CHGNet 0.3.0 (machine-learned potential) run on Mg2Cd2S3Te (Pmmm), P = 2 GPa finished: volume = 21.2 Å³/atom
DFT (PBEsol) run on TaN (P63mc) finished: density of electronic states g(E) within roughly 0.2 eV on either side of the Fermi level = 0.212 states/eV per atom, average Fermi velocity = 3.214 10⁵ m/s
r2SCAN meta-GGA run on LaCaAgTeO6 (F-43m) finished: me* = 0.40 m_e
HSE06 hybrid DFT run on Cs2AgInI6 (Fm-3m) finished: calculated VBM–CBM gap = 0.16 eV
DFT-LDA run on AlCuTe2 (P3m1), biaxial ε∥ = +1%, (0001) plane finished: strain energy per atom = 1.843 meV per atom, direction-averaged in-plane stress σip (positive for tension) = 1.175 GPa
SCAN run on BiLiO3 (R-3c) finished: me* = 0.56 m_e
DFT (PBE) run on Ba2LaCu3O7 (Pmmm), +3% biaxial strain in the (001) plane finished: calculated VBM–CBM gap = 0.00 eV
DFT (PBE) run on PdFe5 (P-3m1), same cell size and shape as Fe5Ni finished: density of electronic states g(E) within roughly 0.2 eV on either side of the Fermi level = 1.373 states/eV per atom, spin polarisation in the vicinity of the Fermi level = -51.77 %, largest local magnetic moment (spin contribution) = 2.664 μB
r2SCAN meta-GGA run on Co2PtNiGe8 (C2/m), +0.8% biaxial strain in the (001) plane finished: a-axis lattice constant = 13.53 Å, cell length b = 4.068 Å, unit-cell edge length c = 6.944 Å, D_calc = 8.403 g/cc, mean nearest-neighbour distance = 2.436 Å, smallest first-neighbour distance of platinum = 2.562 Å
DFT-LDA run on C54-TiSi2, P = 12 GPa finished: density of electronic states g(E) within roughly 0.2 eV on either side of the Fermi level = 0.333 states/eV per atom
MACE-MPA-0 (machine-learned potential) run on Sn2Ca3O7 (Cmcm) finished: maximum phonon frequency at Γ (simulation cell) = 695.7 1/cm
DFT (PBEsol) run on BaNCSCl (P21/m), +1.5% uniaxial strain along [010] finished: strain energy per atom = 0.480 meV per atom, σ_uniaxial (tensile > 0) = 0.468 GPa